First-principles data

1. one B atom on free-standing h-BN monolayer with a four-atom pore (one N plus its three neighbours removed) lined by 6 substitutional O, at the transition state for passing through: RPBE-D3(0) on r2SCAN+rVV10 geometries (remark: the top is that of leaving the landing site, not of the opening itself; changing places with one of the sheet's atoms may be far easier) total spin magnetic moment 1 μ_B
2. interstitial H near the interface of HfO$_{2}$/SiO$_{2}$ on Si(001), 4.8 Å into the amorphous HfO2 from interface 2, the first interface of SiO2 with HfO2, bonded to 1 O at charge +1, bonded to 3 Hf at charge -1: HSE06 hybrid DFT (remark: one site in one model; the H stays a proton, with its electrons on the stack's own atoms) spin-only total magnetic moment of the supercell, charge state 0 1 μ_B, nearest-neighbor distance of the H atom, to O, charge state 0 0.980 Å, partial charge of the hydrogen atom from intrinsic atomic orbitals, charge state 0 0.38 e, largest local magnetic moment by Hirshfeld analysis, on Hf, charge state 0 0.41 μ_B
3. interstitial O near the Al$_{2}$O$_{3}$/Si(001) interface, 7.7 Å into the Si from interface 2, the lower (001) face of Si against Al2O3, bonded to 2 Si at charge 0: HSE06 hybrid DFT (remark: one site in one model) spin-only total magnetic moment of the supercell, charge state 0 0.00 μ_B, nearest-neighbor distance of the O atom, to Si, charge state 0 1.611 Å, partial charge of the oxygen atom from intrinsic atomic orbitals, charge state 0 -0.92 e
4. an O vacancy with added H near the interface of SiO2 on Si(001), 5.3 Å into the amorphous SiO2 from interface 1: HSE06 hybrid DFT (remark: one site in one model) spin-only total magnetic moment of the supercell, charge state +1 0.00 μ_B, nearest-neighbor distance of the H atom, to Si, charge state +1 1.620 Å, partial charge of the hydrogen atom from intrinsic atomic orbitals, charge state +1 -0.25 e
5. Ga vacancy near the interface of SiO$_{2}$ on the polar faces of Al$_{0.25}$Ga$_{0.75}$N, 5.8 Å into the Al0.25Ga0.75N from interface 1, the metal face, (0001), of Al0.25Ga0.75N against SiO2, at a site bonded to 4 N: HSE06 hybrid DFT (remark: one site in one model; a broken-symmetry spin state) spin-only total magnetic moment of the supercell, charge state 0 1 μ_B, shortest N···N separation across the vacancy, charge state 0 3.60 Å, largest local magnetic moment by Hirshfeld analysis, on N, charge state 0 0.76 μ_B
6. Ge dangling bond (backed by two Ge and one O) with added O near the interface of GeO2 on Ge(001), 0.8 Å into the Ge from interface 1: HSE06 hybrid DFT (remark: one site in one model; the passivant also bonds to other atoms) spin-only total magnetic moment of the supercell, charge state +1 0.00 μ_B, nearest-neighbor distance of the O atom, to Ge, charge state +1 1.725 Å, partial charge of the oxygen atom from intrinsic atomic orbitals, charge state +1 -0.79 e
7. Co_Pd in free-standing monolayer penta-PdS$_{2}$: HSE06 hybrid DFT (remark: such sites, shapes and spins missed their lab check) M$_{tot}$ (spin only, q = -1) 2 μ_B, nearest-neighbour Co–S distance in charge state -1 2.29 Å, Co Bader charge, charge state -1 0.69 e
8. V_O + H near the interface of m-HfO$_{2}$(001) on amorphous SiO$_{2}$, 6.2 Å into the amorphous SiO2 from interface 1: HSE06 hybrid DFT (remark: one site in one model; the passivant doesn't stay bonded at the defect) spin-only total magnetic moment of the supercell, charge state +3 0.00 μ_B, nearest-neighbor distance of the H atom, to O, charge state +3 0.978 Å, partial charge of the hydrogen atom from intrinsic atomic orbitals, charge state +3 0.45 e
9. V_O–Se complex near the a-SiO$_{2}$/a-InGaZnO$_{4}$ interface, 1.3 Å into the amorphous InGaZnO4 from interface 1: HSE06 hybrid DFT (remark: one site in one model) spin-only total magnetic moment of the supercell, charge state 0 0.00 μ_B, nearest-neighbor distance of the Se atom, to Ga, charge state 0 2.476 Å, partial charge of the selenium atom from intrinsic atomic orbitals, charge state 0 -0.40 e
10. an O vacancy with added F near the interface of amorphous Al2O3 on amorphous SiO2, 2.1 Å into the amorphous Al2O3 from interface 1: HSE06 hybrid DFT (remark: one site in one model) spin-only total magnetic moment of the supercell, charge state 0 1 μ_B, nearest-neighbor distance of the F atom, to Al, charge state 0 1.832 Å, partial charge of the fluorine atom from intrinsic atomic orbitals, charge state 0 -0.51 e, largest local magnetic moment by Hirshfeld analysis, on Al, charge state 0 0.39 μ_B
11. Zn_i in amorphous Si$_{2}$N$_{2}$O, charge 0, mean over cells' lowest sites: r2SCAN meta-GGA (remark: a learned potential made the glass; the guest binds to a flaw of the glass in some cells) total magnetic moment 0.0 μ_B
12. near-interface Ga vacancy, SiO$_{2}$ on (1$\bar{1}$00) GaN, 1.5 Å into the GaN from interface 2, at a site bonded to 4 N: HSE06 hybrid DFT (remark: one site in one model) spin-only total magnetic moment of the supercell, charge state -1 2 μ_B, shortest N···N separation across the vacancy, charge state -1 3.51 Å, largest local magnetic moment by Hirshfeld analysis, on N, charge state -1 0.77 μ_B
13. near-interfacial O_i defect in an a-ZrO$_{2}$/a-Al$_{2}$O$_{3}$ stack, 0.9 Å into the amorphous Al2O3 from interface 1, bonded to 2 Al + 1 Zr at charge +2, bonded to 3 Al at charge -2: HSE06 hybrid DFT (remark: one site in one model; the defect moves or rebonds away from this site) spin-only total magnetic moment of the supercell, charge state +1 1 μ_B, nearest-neighbor distance of the O atom, to Al, charge state +1 1.745 Å, partial charge of the oxygen atom from intrinsic atomic orbitals, charge state +1 -0.85 e, largest local magnetic moment by Hirshfeld analysis, on O, charge state +1 0.72 μ_B
14. Si vacancy with added 2 H near the interface of Si$_{4}$O$_{5}$N$_{2}$ on Si(001), 3.4 Å into the Si from interface 1: HSE06 hybrid DFT (remark: one site in one model) spin-only total magnetic moment of the supercell, charge state -2 0.00 μ_B
15. one HF molecule on free-standing graphene with a trivacancy, in its physisorption well: HSE06-D3(BJ) on r2SCAN+rVV10 geometries (remark: the molecule can also react with the sheet) total spin magnetic moment 1 μ_B
16. Se on S's site in free-standing monolayer GeS (puckered): HSE06 hybrid DFT (remark: such sites, shapes and spins missed their lab check) M$_{tot}$ (spin only, q = +2) 0.0 μ_B, nearest-neighbour Se–Ge distance in charge state +2 2.41 Å, Se Bader charge, charge state +2 -0.61 e, M$_{tot}$ (spin only, q = +1) 1 μ_B, nearest-neighbour Se–Ge distance in charge state +1 2.52 Å, Se Bader charge, charge state +1 -0.71 e
17. Si_Hf near the o-Hf$_{0.5}$Zr$_{0.5}$O$_{2}$(100)/a-SiO$_{2}$ interface, 6.3 Å into the orthorhombic Hf0.5Zr0.5O2 from interface 1, at a site bonded to 7 O: HSE06 hybrid DFT (remark: one site in one model) spin-only total magnetic moment of the supercell, charge state +2 0.00 μ_B, nearest-neighbor distance of the Si atom, to O, charge state +2 1.617 Å, partial charge of the silicon atom from intrinsic atomic orbitals, charge state +2 1.71 e
18. Al replacing Si near the interface of a SiO$_{2}$ overlayer on Si$_{3}$N$_{4}$, 1.1 Å into the amorphous SiO2 from interface 2, at a site bonded to 1 N + 3 O: HSE06 hybrid DFT (remark: one site in one model) spin-only total magnetic moment of the supercell, charge state -1 0.00 μ_B, nearest-neighbor distance of the Al atom, to O, charge state -1 1.736 Å, partial charge of the aluminum atom from intrinsic atomic orbitals, charge state -1 1.31 e
19. single oxygen vacancy flanked by 2 N that substitute for 2 O, near the interface of amorphous HfO$_{2}$ on amorphous In$_{2}$O$_{3}$, 0.6 Å into the amorphous In2O3 from interface 1: HSE06 hybrid DFT (remark: one site in one model) spin-only total magnetic moment of the supercell, charge state +5 1 μ_B, largest local magnetic moment by Hirshfeld analysis, on N, charge state +5 0.61 μ_B
20. Si vacancy near the interface of a pseudomorphic Ge layer grown on Si(001), 0.7 Å into the Si from interface 1, at a site bonded to 2 Ge + 2 Si: HSE06 hybrid DFT (remark: one site in one model) spin-only total magnetic moment of the supercell, charge state -1 1 μ_B, shortest Ge···Ge separation across the vacancy, charge state -1 2.82 Å, largest local magnetic moment by Hirshfeld analysis, on Si, charge state -1 0.21 μ_B
21. silicon vacancy near the interface of SiO$_{2}$ with the two polar faces of 4H-SiC in model 3, 0.6 Å into the 4H-SiC from interface 1, the Si face, (0001), of 4H-SiC against SiO2, at a site bonded to 3 C + 1 O: HSE06 hybrid DFT (remark: one site in one model; the defect moves or rebonds away from this site; its rebonding leaves an atom further out short of a bond; a broken-symmetry spin state) spin-only total magnetic moment of the supercell, charge state +1 1 μ_B, shortest C···C separation across the vacancy, charge state +1 1.47 Å, largest local magnetic moment by Hirshfeld analysis, on C, charge state +1 1.10 μ_B
22. free-standing ML WSi$_{2}$N$_{4}$ with C incorporated on an interior N lattice site: HSE06 hybrid DFT (remark: a carrier spreads over the cell; such sites, shapes and spins missed their lab check) M$_{tot}$ (spin only, q = 0) 1 μ_B, nearest-neighbour C–Si distance in charge state 0 1.78 Å, C Bader charge, charge state 0 -1.82 e
23. O vacancy near the interface of monoclinic ZrO$_{2}$ with its (001) face on amorphous SiO$_{2}$, 3.5 Å into the monoclinic ZrO2 from interface 2, at a site bonded to 3 Zr: HSE06 hybrid DFT (remark: one site in one model; the defect moves or rebonds away from this site) spin-only total magnetic moment of the supercell, charge state +2 0.00 μ_B, shortest Zr···Zr separation across the vacancy, charge state +2 3.23 Å
24. single oxygen vacancy near the interface between (100)-oriented orthorhombic Hf$_{0.5}$Zr$_{0.5}$O$_{2}$ and the amorphous Al$_{2}$O$_{3}$ beneath it, 2.8 Å into the orthorhombic Hf0.5Zr0.5O2 from interface 2, at a site bonded to 2 Hf + 2 Zr: HSE06 hybrid DFT (remark: one site in one model) spin-only total magnetic moment of the supercell, charge state +1 1 μ_B, d$_{min}$(Hf-Zr) across the vacancy, q = +1 3.56 Å, largest local magnetic moment by Hirshfeld analysis, on Zr, charge state +1 0.32 μ_B